Calculated properties

Crystal; Space group; Method; Permittivity at 633 nm (ε1); Permittivity at 633 nm (ε2)
La4 Te5 Y1; I4/m; r²SCAN+rVV10; -0.33; 3.9
Mg1 Sr3 Te8 Y3; R-3m; r²SCAN+rVV10; 6.9; 0.54
Ag2 Au4 Zn5; P2/m; r2SCAN; -20; 16
Ca2 Mg1 Rh2 Sn3; Cm; r2SCAN; 0.96; 13
Sr2Au4In3Sn; P-4m2; r2SCAN; -14; 14
Cd1 Pt6 Zr1; P4/mmm; r2SCAN; 10; 35
Bi1 Ca1; P4/mmm; r²SCAN+rVV10; -0.85; 5.0
Ga2 Mn1 Sc3; Cmmm; r2SCAN; 3.3; 18
In3 Li3 Pt2; R3m; r2SCAN; -10; 4.1
Fe1 Ga3 La1; Pm-3m; r2SCAN; 2.8; 20
Al6 Hf1 Li1; P4/mmm; r2SCAN; 5.1; 33
In2 Ti9 Zn1; P4/mmm; r2SCAN; -4.5; 24